Calculated properties

rev-vdW-DF2 gives Al substituting for Mg in MgZnCl4 (space group P-4m2) (1 in 4) (remark: doubtful) a net spin magnetic moment per cell of 0.112 μ_B and a maximum local spin moment of 0.029 μ_B.
PBEsol gives the point defect N_O (site 2 of 3) in orthorhombic NaH2AlCO5 (space group Imma) (site fraction 1/20) a net spin magnetic moment per cell of 1 μ_B and a maximum local spin moment of 0.320 μ_B.
LDA predicts that the point defect P_S (next to 2 In and 1 Sn) in rhombohedral stannum indium sulfide (space group R3m) (site fraction 1/16) has a net spin magnetic moment per cell of 1 μ_B and a maximum local spin moment of 0.251 μ_B.
LDA gives the neutral point defect V_N (site 2 of 2) in hexagonal boron nitride (space group P-6m2) (48 atoms/cell) (remark: doubtful: the moment doesn't fit the electron count, so bands are partly filled on this k-mesh) a net spin magnetic moment per cell of 0.777 μ_B and a maximum local spin moment of 0.139 μ_B.
PBE predicts that Bi substituting for Te (next to 2 Ga) in AlGaS2Te (space group Imm2) (1 in 6) has a net spin magnetic moment per cell of 1 μ_B and a maximum local spin moment of 0.754 μ_B.
WC gives the neutral point defect V_Cr in rhombohedral AlCrLa2O6 (space group R-3) (40 atoms/cell) a net spin magnetic moment per cell of 6 μ_B and a maximum local spin moment of 1.923 μ_B.
PBEsol+D3(BJ) predicts that the point defect P_S (site 2 of 2) in trigonal SnSSe (space group P3m1) (site fraction 1/8) (remark: doubtful) has a net spin magnetic moment per cell of 0.074 μ_B and a maximum local spin moment of 0.018 μ_B.
PBEsol predicts that the point defect Sb_Mn in tetragonal MnMg3Te4 (space group P-4m2) (site fraction 1/4) has a net spin magnetic moment per cell of 4 μ_B and a maximum local spin moment of 4.514 μ_B.
PBE gives a neutral O vacancy (site 4 of 5) in a sheet of Nb2O5 (28-atom cell) (remark: doubtful: the moment doesn't fit the electron count, so bands are partly filled on this k-mesh) a net spin magnetic moment per cell of 1.556 μ_B and a maximum local spin moment of 0.986 μ_B.
RPBE predicts that the point defect As_S (site 1 of 2) in monoclinic Zn3S2Se (space group P2_1) (site fraction 1/8) (remark: doubtful) has a net spin magnetic moment per cell of 0.298 μ_B and a maximum local spin moment of 0.067 μ_B.
HSE06 gives Zr substituting for Ti (site 2 of 2) in Ti2NbVO8 (space group P1) (1 in 6) (remark: doubtful) a net spin magnetic moment per cell of 6 μ_B.
PBE predicts that the neutral point defect V_O (site 3 of 3) in triclinic AlMnO3 (space group P-1) (30 atoms/cell) has a net spin magnetic moment per cell of 0.000 μ_B and a maximum local spin moment of 3.446 μ_B.
WC gives the neutral point defect O_i in orthorhombic CsBC7 (space group Amm2) (36 atoms/cell) (remark: doubtful: the moment doesn't fit the electron count, so bands are partly filled on this k-mesh) a net spin magnetic moment per cell of 1.095 μ_B and a maximum local spin moment of 0.852 μ_B.
HSEsol gives the neutral point defect Cu_i in monoclinic Al4GaP5 (space group Cm) (30 atoms/cell) (remark: doubtful) a net spin magnetic moment per cell of 0.500 μ_B and a maximum local spin moment of 0.036 μ_B.
r2SCAN predicts that Mn substituting for Zn (site 4 of 4) in CdZn2O3 (space group Cm) (12.5% Mn) has a net spin magnetic moment per cell of 4.926 μ_B and a maximum local spin moment of 4.357 μ_B.
PBEsol gives Sb substituting for S (next to 3 Hg and 1 Zn) in CdHgZn2S4 (space group R3m) (1 in 16) (remark: doubtful: the moment doesn't fit the electron count, so bands are partly filled on this k-mesh) a net spin magnetic moment per cell of 0.558 μ_B and a maximum local spin moment of 0.107 μ_B.
LDA predicts that the neutral point defect V_O (5-fold site) in orthorhombic calcium iridate (space group Cmcm) (30 atoms/cell) (remark: doubtful) has a net spin magnetic moment per cell of 0.001 μ_B and a maximum local spin moment of 0.001 μ_B.
PBE predicts that the neutral point defect Ca_Pt in post-perovskite PtCaO3 (30 atoms/cell) (remark: doubtful) has a net spin magnetic moment per cell of 1.999 μ_B.
PBE predicts that a vanadium-on-Mn substitution in rhombohedral Mn3MgLi2O8 (space group R-3m) (site fraction 1/6) (remark: doubtful: the moment doesn't fit the electron count, so bands are partly filled on this k-mesh) has a net spin magnetic moment per cell of 15.75 μ_B and a maximum local spin moment of 2.500 μ_B.
PBEsol+U gives a vanadium-on-Mo substitution in a sheet of molybdenum(IV) selenide (doped with 25% vanadium) a net spin magnetic moment per cell of 1 μ_B and a maximum local spin moment of 0.843 μ_B.
LAK predicts that Nb substituting for W in MnWO4 (space group P2/c) (1 in 4) has a net spin magnetic moment per cell of 19 μ_B and a maximum local spin moment of 4.305 μ_B.
HSE06 predicts that the point defect Ge_As (next to 1 Ga and 3 In) in trigonal GaInAs2 (space group P3m1) (site fraction 1/18) (remark: doubtful) has a net spin magnetic moment per cell of 2.991 μ_B.
PBEsol predicts that the neutral point defect V_Si in orthorhombic GeSiO4 (space group Cmmm) (24 atoms/cell) (remark: doubtful: the moment doesn't fit the electron count, so bands are partly filled on this k-mesh) has a net spin magnetic moment per cell of 3.656 μ_B and a maximum local spin moment of 0.418 μ_B.
LDA predicts that Sb substituting for Mg in MgO (space group Fm-3m) (1 in 16) (remark: doubtful: the moment doesn't fit the electron count, so bands are partly filled on this k-mesh) has a net spin magnetic moment per cell of 0.717 μ_B and a maximum local spin moment of 0.219 μ_B.